Simulation summary

Within the static χ⁽²⁾, static, by perturbation theory, Sr$_{2}$MgH$_{6}$ (P-3m1, #164) is found to have a largest static d for like polarisations of 0.00 pm/V and a powder-averaged static d of 0.00 pm/V.
PdCu$_{3}$Zn$_{4}$ (Im-3m, #229) was studied in r2SCAN, from the optical spectrum, where its plasma energy of the free electrons equals 8.58 eV.
MgPt$_{2}$In (Fm-3m, #225) was studied in DFT-PBEsol, where its net moment equals 0.00 μB per atom.
Zr$_{2}$RhH$_{2}$ (I4/mmm, #139) was studied in DFT-r2SCAN, where its density equals 7.58 g/cm³, its energy above competing phases equals 55 meV/atom, its cohesive energy equals 4.97 eV/atom and its states at Fermi level equals 0.64 per eV per atom.
Within DFT-r2SCAN, Cs$_{2}$ClF$_{3}$ (I4mm, #107) is found to have a volume of 27.1 Å³ per atom.
Within DFT-HSE06, K$_{2}$Mg(CO$_{3}$)$_{2}$ (R-3m, #166) is found to have a computed band gap of 6.24 eV.
HgGeTe$_{5}$ (I-4, #82) was studied in r2SCAN+rVV10, where its lowest optical vibration at Γ equals 26 cm⁻¹ and its highest vibration at Γ, with the longitudinal shift equals 223 cm⁻¹.
β-ZnMoO$_{4}$ was studied in r2SCAN+D4, where its lowest optical vibration equals 95 cm⁻¹, its highest vibration at Γ, with the longitudinal shift equals 903 cm⁻¹ and its total width of the hyperbolic ranges equals 612 cm⁻¹.
K$_{2}$Pb$_{2}$O$_{3}$ (R32, #155) was studied in r2SCAN, of the electrons alone, at long wavelengths, where its refractive index equals 2.095 and its birefringence equals 0.150.
Within DFT-PBEsol, BaPtSn (P-6m2, #187) is found to have a density of 8.73 g/cm³ and a states at Fermi level of 0.77 per eV per atom.
Within DFT-r2SCAN, K$_{2}$Se$_{3}$ (Cmc2$_{1}$, #36) is found to have a hole mass in the heaviest direction of 8.68 mₑ, a holes' distance to the next band at their edge of 0.25 eV, an electrons' least distance to the next band, among the states near their edge of 1.06 eV, a holes' least distance to the next band, among the states near their edge of 0.10 eV, a distance from the electrons' edge to the other spin's of 0.00 eV and a distance from the holes' edge to the other spin's of 0.00 eV.
K$_{2}$ZnSiSe$_{4}$ (I-42m, #121) was studied in DFT-r2SCAN, where its change of the mean refractive index with pressure equals 30.70 10⁻³ per GPa, its largest stress-optic coefficient equals 22.03 per TPa and its largest acousto-optic figure of merit for longitudinal sound equals 32.5 10⁻¹⁵ s³/kg.
BiI$_{2}$Cl (Immm, #71) was studied in r2SCAN+D4, where its energy of formation equals -0.72 eV per atom.
Within DFT (r2SCAN), CrSeI (Pmmn, #59) (start: r²SCAN) is found to have a band gap of the r2SCAN run from which G0W0 starts of 0.41 eV.
CuFeS$_{2}$ (P-4m2, #115) was studied in r2SCAN+rVV10, where its net moment equals 0.00 μB per atom.
Zn$_{3}$Te$_{2}$I$_{2}$ (Pmn2$_{1}$, #31) was studied in r2SCAN+D4, where its volume equals 32.1 Å³ per atom.
Within DFT-PBEsol, LiPdH (P4/mmm, #123) is found to have a mean linear thermal expansion at 300 K in the full quasi-harmonic approximation by PBEsol of 23.9 10⁻⁶/K and a share of the other modes' expansion at 300 K that stiffening modes cancel, by PBEsol of 0.0 %.
Li$_{2}$ZrP$_{2}$ (P-3m1, #164) (temperature: 600, doping: 21) was studied in DFT-r2SCAN, where its conductivity mass with 10²¹ electrons per cm³ at 600 K equals 0.49 mₑ, its complexity factor with 10²¹ electrons per cm³ at 600 K equals 4.5, its conductivity mass with 10²¹ holes per cm³ at 600 K equals 0.41 mₑ, its complexity factor with 10²¹ holes per cm³ at 600 K equals 3.7 and its two-signed Seebeck coefficient at 600 K equals 9 μV/K.
Within DFT-HSE06, RbB$_{2}$F$_{7}$ (Cm, #8) is found to have a computed least direct gap of 10.37 eV.
PtGaSi (F-43m, #216) was studied in DFT-PBEsol, where its net moment equals 0.00 μB per atom.
cubic antiperovskite Na$_{3}$HSe was studied in DFT-r2SCAN, where its net moment equals 0.00 μB per atom.
PtZn$_{4}$Tl$_{6}$S$_{4}$ (P3m1, #156) was studied in DFT-r2SCAN, where its volume equals 24.0 Å³ per atom.
Os$_{2}$MnAl (Fm-3m, #225) was studied in DFT-r2SCAN, where its root-mean-square Fermi velocity equals 3.46 10⁵ m/s.
Hf$_{3}$Hg$_{2}$B$_{4}$ (P-3m1, #164) (wavelength: 1064, thickness: 10) was studied in DFT-r2SCAN, where its yellowness b* equals 4, its chroma C* equals 4, its share of sunlight that a flat surface absorbs equals 41 %, its transmittance of daylight through a film 10 nm thick equals 18 %, its width of the hyperbolic range of photon energy equals 0.00 eV and its contrast of the reflectance between polarisations at 1064 nm equals 16 points.
Within DFT-r2SCAN, CsCl-type CsH is found to have a net moment of 0.00 μB per atom.
Cs$_{2}$Pd$_{3}$Bi$_{3}$ (P-6m2, #187) was studied in DFT-PBEsol, where its spin polarisation of the current, negative for the minority spin equals 0.0 % and its ratio of the highest to the middle plasma frequency equals 3.6.
Sc$_{2}$Ni$_{2}$Sn (P4/mbm, #127) was studied in r2SCAN+rVV10, where its width of the hyperbolic range of photon energy equals 0.00 eV, its chroma C* equals 3, its lightness L* equals 78, its redness a* equals 3, its yellowness b* equals 0.00 and its least plasma energy over polarisations equals 3.07 eV.
Within scattering in proportion to the density of states in r2SCAN with spin-orbit coupling, K$_{2}$Se$_{2}$ (Cmce, #64) (temperature: 600, doping: 21) is found to have a Seebeck coefficient with 10²¹ electrons per cm³ at 600 K, with scattering in proportion to the density of states of -40 μV/K and a Seebeck coefficient with 10²¹ holes per cm³ at 600 K, with scattering in proportion to the density of states of 33 μV/K.
Within DFT-r2SCAN, Nb2AlSb3 (P-4m2) is found to have an energy of formation of -0.34 eV per atom.
YThRh$_{6}$H$_{2}$ (Fm-3m, #225) was studied in linear response in PBEsol, where its electron-phonon coupling λ equals 0.38.
β-PbO$_{2}$ (P4$_{2}$/mnm, #136) was studied in DFT-r2SCAN, where its density equals 9.39 g/cm³, its energy above competing phases equals -45 meV/atom, its cohesive energy equals 3.80 eV/atom and its states at Fermi level equals 0.04 per eV per atom. When it is measured, the density is 9.375 g/cm³ (β, single crystal) and the cohesive energy is 970.7 kJ/mol, or 3.354 eV per atom (298 K).
Na$_{2}$AgRe$_{3}$O$_{12}$ (C2/c, #15) was studied in DFT-HSE06, where its computed band gap equals 3.96 eV.